First-principles data

formula & space group & case & method & mean of the two principal surface stresses (tension positive) [N/m] \\
\hline
orthorhombic CoMnGe & - & (001) surface, outermost layer Mn, subsurface Ge & r2SCAN meta-GGA & 0.5 \\
o-Mo$_9$Se$_{11}$ & - & (110) surface, outermost layer Se, subsurface Mo, 2 Se, Se, 2 Mo and 2 Mo & r2SCAN meta-GGA & 0.2 \\
Ga$_4$CuPtSc$_2$ & Amm2 & (100) surface, outermost layer a half layer of ScCu, subsurface Ga & r2SCAN meta-GGA & 1.3 \\
vacancy-ordered double perovskite Cs$_2$TeBr$_6$ & Fm-3m & (331) surface, outermost layer 2 Br (out of CsBr$_3$), subsurface CsBr (out of CsBr$_3$) and Te & r2SCAN+rVV10 & 0.0 \\
Ag$_2$SeO$_4$ & Fddd & (001) surface, outermost layer 2 O, subsurface Ag$_2$Se & r2SCAN meta-GGA & 0.2 \\
NbTaSi$_2$As$_2$ & P4mm & (100) surface, outermost layer a half layer of TaSiAs, subsurface NbSiAs & r2SCAN meta-GGA & 1.5 \\
Sr11Mg2Si10 & C2/m & (001) surface, ending in half a plane of Sr over Si & r2SCAN meta-GGA & 0.3 \\
CrB-type GaLa & Cmcm & (010) surface, outermost layer La, subsurface Ga & r2SCAN meta-GGA & 1.0 \\